DFT results

gas-phase reaction AlMe2(iPr-amd) → AlMe2 + iPr-amd, iPr-amd: N,N'-diisopropylacetamidinato | a collision-limit estimate on PBE0-D3(BJ) (remark: not checked against measurements) | log10 of an upper bound on the high-pressure rate constant in s⁻¹ (200 °C): -33.9 | log10 of an upper bound on the high-pressure rate constant in s⁻¹ (300 °C): -24.4 | log10 of an upper bound on the high-pressure rate constant in s⁻¹ (400 °C): -17.8
N-for-O substitution in amorphous In-Ga oxide with 1 In to every 2 Ga, mean value over the sites | r2SCAN meta-GGA (remark: a learned potential made the glass; not checked against measurements, and a related check on crystals missed; a single hole may be bound too weakly) | effective correlation energy U: 0.05 eV
elementary step CH3CH2CH3* → CH3CHCH3* + H* over the silicon-terminated (021) facet of C49-phase TiSi2 (axis convention a < c < b) | RPBE//rev-vdW-DF2 (remark: the reactant is unbound in this method, so this means little) | activation barrier from the adsorbed reactant: 1.76 eV
non-crystalline InGaZnO4, O atom (bonded to 1 In and 3 Ga; to 3 Ga without the defect; 3.47 Å from the defect) at an O vacancy (charge +2; the missing O was bonded to 1 Ga and 2 Zn; nearest metals Zn at 2.6 Å, Zn at 2.8 Å, Zn at 2.9 Å, Ga at 2.9 Å and Ga at 3.5 Å) | r2SCAN meta-GGA (remark: such values missed their lab check; a learned potential made the glass) | quadrupole coupling C_Q of ¹⁷O: 2.26 MHz | field-gradient asymmetry η: 0.72
HfZrO4 (P21), Ce on Zr's site, an ordered alloy | DD-RSH-CAM (remark: this charge state isn't settled) | distance from the Ce atom to its nearest neighbour, O (charge -2): 2.20 Å | displacement of the Ce atom from the lattice site (charge -2): 0.21 Å
the aqueous equilibrium [WO4]²⁻ + C2H5NO2 ⇌ [WO3(C2H4NO2)(OH)]²⁻, ligand, in any protonation state: glycinate | r2SCAN-D4/SMD//B3LYP-D4 with 12 explicit outer waters (remark: not checked against measurements, and ωB97M-V/SMD's mean absolute error on binding constants is 1.8 log units) | log10 of the equilibrium constant at 25 °C: -1.4
the reaction AlBr* → Al* + Br* on Al/Sc-terminated Al3Sc(111) | harmonic transition-state theory on RPBE//rev-vdW-DF2 | log10 of the forward rate constant in s⁻¹ (200 °C): 8.1 | log10 of the forward rate constant in s⁻¹ (300 °C): 8.9 | log10 of the forward rate constant in s⁻¹ (400 °C): 9.4 | log10 of the backward rate constant in s⁻¹ (300 °C, per site at unit coverages): 10.3 | log10 of the reaction probability per collision from the gas (300 °C): 0.0
Cu impurity at the hcp Ru (10-11)[1-210] symmetric tilt GB, substitutional solute on the Ru site, 2.53 atoms nm⁻² | r2SCAN + Landauer transport (remark: this method missed its lab check on pure metals' clean boundaries; may not be converged) | specific resistance added to the clean boundary's: 0.193 fΩ m² | specific resistance: 0.478 fΩ m² | mean electron reflection probability: 43.7 % | Landauer conductance per area: 0.9146 ×10¹⁵ S/m²
gas-phase dissociative ionization e⁻ + MoEtCl → MoEt⁺ (rearranged) + Cl + 2 e⁻ | r2SCAN-D4//ωB97X-D3(BJ) (remark: not checked against measurements) | thermochemical threshold energy at 0 K: 11.17 eV
yttrium and cerium co-doped monoclinic ZrO2 (P21/c) on 6.25% and 3.12% of cation sites respectively, with 1.56% of O sites vacant for charge compensation, zero stress, one Zr29Y2CeO63 special quasirandom structure (SQS) | GGA-PBEsol (remark: not checked against measurements) | mean optical permittivity: 5.30
gaseous BFI, name: fluoroiodoboron | r2SCAN-D4//ωB97X-D3(BJ) | adiabatic ionization energy: 7.57 eV
free-standing (001) slab of tetragonal (P42/nmc) ZrO2 with 8 cation layers, 2 oxygen per 26 Å² of each face exchanged for 2 fluorine apiece, indices for lattice parameters 3.6, 3.6 and 5.2 Å | r2SCAN+rVV10 (remark: not checked against measurements; the film left that phase as it relaxed, and what it became depends on the search) | effective coordination number in cation layer 1 (counted from the surface, mean of both faces): 7.5 | effective coordination number in cation layer 2 (counted from the surface, mean of both faces): 6.8 | effective coordination number in cation layer 3 (counted from the surface, mean of both faces): 7.2 | effective coordination number in cation layer 4 (counted from the surface, mean of both faces): 7.1
amorphous phase of In-Ga-Zn-O with 1:3:2 cation stoichiometry, Ga atom (with a share of the trapped electrons; neighbours O at 1.84, 1.88 and 1.92 Å; nearest metal In at 2.65 Å; 4.57 Å from the defect) at interstitial H (charge -1; as a hydroxyl; nearest metals Ga at 2.4 Å, Zn at 2.5 Å, Zn at 2.5 Å, Zn at 2.7 Å and Ga at 2.7 Å) | r2SCAN meta-GGA (remark: not checked against measurements; a learned potential made the glass; metals trap two of the electrons, and in HSE06 such forms are almost never as stable as charge +1; includes a lasting rearrangement of the glass; without the cell's charged background, about 0.2 eV higher per unit of positive charge; with the core hole its sign may differ) | initial-state Ga 1s binding-energy shift (relative to its element's mean in the defect-free film): 0.13 eV | initial-state Ga 1s binding-energy shift (relative to the same atom without the defect): 0.42 eV
isolated neutral Ca–Sn diatomic system, state: lowest found, energy reference: free atoms | scalar-relativistic CCSD(T) (remark: not checked against measurements) | interaction energy (0.3 Å apart): 6800.4 eV | interaction energy (0.35 Å apart): 4585.7 eV | interaction energy (0.4 Å apart): 3221.6 eV | interaction energy (0.45 Å apart): 2339.9 eV | interaction energy (0.5 Å apart): 1750.5 eV | interaction energy (0.6 Å apart): 1018.1 eV
metal-insulator-metal stack (amorphous HfO2, W(110) electrodes, O excess of 6.2 atoms/nm²), Hf atom (bonded to 7 O at 2.05 to 2.35 Å; 3.1 Å into the amorphous HfO2 from the electrode's outer plane) in a stack | PBEsol ΔSCF on r2SCAN geometries (remark: atoms' shifts narrowly missed their lab check; one small model of the interface; the stack has a lower, rebuilt form; a final state screened by an electron from the metal, up to 1 eV under the poorly screened one; the oxide's binding energies are probably too high) | difference of the Hf 4f binding energy from that of gaseous HfF4 (the solid's counted from the Fermi level, and the gas's from the vacuum level): -8.54 eV
glassy Ta2O5, reaction Ta-O + NH3 → Ta-NH2 + H-O of one molecule with one Ta-O bond, single typical site: bond length 2.07 Å, Ta under attack with 6 O neighbors, departing O with 3 Ta neighbors and angles to the bond of 106° and 106° | PBE0-D3(BJ) on r2SCAN+rVV10 geometries (remark: barely checked against measurements; a learned potential made the glass; other bonds change too; probably about 0.2 eV too low, to judge by coupled cluster on molecules; the search is unsure in glasses with a metal; the attacked bond doesn't fully break; a higher saddle may lie on the way) | transition-state energy (relative to the free gas and the empty glass): 1.67 eV
amorphous SiO2 surface with an OH density of 4.1 nm⁻², reaction O-H* + MoOF4 → O-MoOF3* + HF, A = 1.45 nm² per cell | rev-vdW-DF2//r2SCAN+rVV10 (remark: not checked against measurements; one patch of a glass that a learned potential made; the slab has a lower form) | reaction energy (from the separated reactants to the adsorbed products): -0.59 eV | reaction energy (from the separated reactants to the separated products): -0.34 eV | desorption energy of the gaseous product: 0.25 eV
interstitial oxygen at the coincidence boundary between CoAl(110) and the Si-terminated (111) surface of 3C-SiC, Γ = 1/0.90 atoms/nm², 8:11 interface supercell, twisted by 12.4°, SiC lattice strained 3.1% and -3.3% | r2SCAN meta-GGA (remark: this method missed its lab check; an idealized interface, with no sites tried inside the SiC; may not be fully relaxed; the host has moments that may be an artifact; the interface was relaxed in a higher electronic state) | Rice-Wang change in the work of separation per solute atom (negative if embrittling) (solute on the CoAl fracture surface): 0.58 eV | change in the work of separation per area (solute on the CoAl fracture surface): 0.10 J/m²
perovskite polymorph of CaTiO3, P21/c phase, (111) film, biaxial strain of -2% | GGA-PBEsol (remark: not checked against measurements) | strain energy relative to the stress-free cell: 40.7 meV per formula unit | mean in-plane stress (positive if tensile): -6.7 GPa
Al-doped polar orthorhombic HfO2 (Pca2₁) with Al on 6.25% of cation sites and charge-compensating vacancies on 1.56% of O sites, single-domain (001) epitaxial film at -3% in-plane biaxial strain, single Hf30Al2O63 SQS, 1 ∥ long axis, 3 ∥ polarization defined relative to the fluorite phase | r2SCAN meta-GGA (remark: not checked against measurements) | piezoelectric constant e33: -0.03 C/m² | piezoelectric constant e31: -0.30 C/m² | piezoelectric constant e32: -1.50 C/m² | piezoelectric constant e15: 0.09 C/m² | piezoelectric constant e24: 1.03 C/m²
4H-silicon carbide (#186), interstitial B (B(i)) diffusion, path: the lowest for long-range travel within one plane, charge +1 | r2SCAN meta-GGA (remark: not checked against measurements) | lowest principal value of the saddle's elastic dipole less the ground state's orientation average (positive if it expands the crystal): 2.6 eV | middle principal value of the saddle's elastic dipole less the ground state's orientation average (positive if it expands the crystal): 10.7 eV | highest principal value of the saddle's elastic dipole less the ground state's orientation average (positive if it expands the crystal): 19.3 eV
(10-10) surface of AlN with one OH group bound to each outermost aluminum atom and one hydrogen atom to each outermost nitrogen atom, surface O atom (bonded to Al, and to Si of the adsorbate; level with the adsorbate-free surface's top heavy atom) beside reacted SiCl4 (split into Cl3Si (on O) and Cl (with no bond to the surface)), adsorbate coverage of 1.08 per nm² | r2SCAN+rVV10 (remark: the surface is metastable, as it has a lower form; other products may be lower) | bond length O-Al: 1.72 Å | bond length O-Si (to the adsorbate): 1.59 Å
amorphous Si3N4 with 4.3×10¹⁴ cm⁻² NH2 and 4.3×10¹⁴ cm⁻² NH, tetrakis(dimethylamido)hafnium adsorbed on a full inhibitor layer of acetylacetone (enol) (bound by Hacac + NH2* → C5H7O2* + NH3; 3.4 per nm²), A = 1.16 nm² per cell | rev-vdW-DF2//r2SCAN+rVV10 (remark: not checked against measurements; one patch of a glass that a learned potential made; the slab has a lower form) | molecular adsorption energy (negative if bound): -0.85 eV
initially clean α-Al2O3(0001) after 1:2 replacement of oxygen by chlorine (7.3 O nm⁻² replaced), removal of one surface atom as AlCl3(g), surface area of 1.37 nm² per cell | r2SCAN+rVV10 (remark: not checked against measurements; a rebuilt layer, which a real surface needn't reach; an upper bound) | removal energy (at the easiest site found, with any ligands taken from the surface): 1.40 eV
TaB2 (tantalum diboride) (#191), H trapped at a vacancy of B, H coordinated by 3 Ta and 4 B | r2SCAN meta-GGA (remark: the real crystal is probably full of vacancies, unlike this ideal one) | vibrational energy ħω of H in the fixed host (lowest of three modes): 118 meV | vibrational energy ħω of H in the fixed host (middle of three modes): 148 meV | vibrational energy ħω of H in the fixed host (highest of three modes): 148 meV
bare W(110), reaction Hf(NMe2)4 → C8H23HfN4* + H* (by C-H scission; Hf(NMe2)4 = tetrakis(dimethylamido)hafnium) at a full inhibitor layer of iodoethane (bound by EtI → C2H4* + I* + ½ H2; 2.7 per nm²), 1.48 nm² cell, gas at 10 Pa | transition-state theory on optB88-vdW//r2SCAN+rVV10 (remark: not checked against measurements; assumes that the H is carried off; the inhibitors move aside, over an unknown barrier; with estimated vibrations) | log10 of the net rate per site in s⁻¹, ignoring competing reactions (150 °C): -8.2 | log10 of the net rate per site in s⁻¹, ignoring competing reactions (250 °C): -7.9 | log10 of the net rate per site in s⁻¹, ignoring competing reactions (350 °C): -7.7
MgO:Be (rock salt, 2 Be_Mg in 16 f.u.), one quasi-random cell, (001) film at +1% biaxial strain, space group P1, pseudocubic axes a ≤ b, single domain at 0 K and fixed strain | r2SCAN+rVV10 with PBEsol's Born charges and ε∞ (remark: not checked against measurements; r2SCAN+rVV10 misses the rise in permittivity seen in real (Be,Mg)O films) | permittivity between fields of ±1 MV/cm (normal to the film): 8.83 | polarization induced by 1 MV/cm (normal to the film, in the stiffer sense): 0.69 μC/cm² | energy density stored at 1 MV/cm (normal to the film, in the stiffer sense): 0.34 J/cm³
osbornite (titanium nitride), vacancy–F complex (VN–FN), lowest-energy structure on the migration pathway | r2SCAN meta-GGA (remark: a rival form or path lies close; not checked against measurements) | lowest principal value of the elastic dipole (positive if it expands the crystal): 5.4 eV | middle principal value of the elastic dipole (positive if it expands the crystal): 7.3 eV | highest principal value of the elastic dipole (positive if it expands the crystal): 7.9 eV
SiBr3N(CH3)2/TiSi(210) adsorption system (Si-terminated surface, crystal axes chosen so that b < c < a) | detailed balance with unit sticking on optB88-vdW//rev-vdW-DF2 (remark: the same calculation in rev-vdW-DF2 missed its lab check on binding energies) | log10 of the desorption rate constant in s⁻¹ (200 °C): 6.2 | log10 of the desorption rate constant in s⁻¹ (300 °C): 8.2 | log10 of the desorption rate constant in s⁻¹ (400 °C): 9.5
C (Fd-3m), Pd on C's site, charge +1, 1 unpaired electron, no free-carrier scattering | r2SCAN + T-matrix and Boltzmann transport (remark: this method missed its lab check on dopants that give free carriers; leaves out scattering by the defect's spin or reorientation; rough, as its spin state depends on the k-points) | threshold defect concentration (lowering the lattice thermal conductivity at 300 K by 10%): 1.1e+18 cm⁻³ | threshold defect concentration (lowering the lattice thermal conductivity at 300 K by 50%): 1.4e+19 cm⁻³
gas-phase dissociative ionization e⁻ + PdCpF → PdCp + F⁺ + 2 e⁻ | r2SCAN-D4//ωB97X-D3(BJ) (remark: not checked against measurements; a ground state's spin is unsure; a structure keeps a stray imaginary mode) | thermochemical threshold energy at 0 K: 21.67 eV
gaseous Ni(NH2NH)(tmeda)Cl, tmeda: tetramethylethylenediamine | PBE0-D3(BJ)//ωB97X-D3(BJ) (remark: a ground state's spin is unsure) | energy of the singlet relative to the triplet: 7.8 kJ/mol